vacant oxygen site near the boundary between (001)-oriented SnO and its amorphous Al₂O₃ overlayer, 3.8 Å deep in the a-Al₂O₃ layer measured from interface 2, bonded to 3 Al by r2SCAN+rVV10 (remark: one site in one model; one charge is only metastable; the same calculation in HSE06 missed its lab check) -> trap energy E_T − E_V for the +1/0 transition, with respect to the SnO valence band -0.50 eV